Calculated properties

Crystal	System	Theory	Remark	Result
Ru in place of one Mo atom 3.1 Å below the Si-terminated tetragonal MoSi2(112) surface	-	RPBE on rescaled rev-vdW-DF2 geometries	the same calculation in rev-vdW-DF2 missed its lab check on pure metals	substitutional energy of Ru at the Mo site (μ_Ru and μ_Mo from the pure solids) -0.10 eV; energy of segregation from the corresponding site 5.0 Å deep to this site (negative if favorable) -0.14 eV
Ta in place of one Si atom in the top plane of the Si-terminated CoSi2(111) surface	Ta relaxes off the site	rev-vdW-DF2	this method missed its lab check on pure metals; the thin clean slab is slightly more stable with its upper planes slid	substitutional energy of Ta at the Si site (μ_Ta and μ_Si from the pure solids) 1.00 eV; energy of segregation from the corresponding site 6.1 Å deep to this site (negative if favorable) 0.49 eV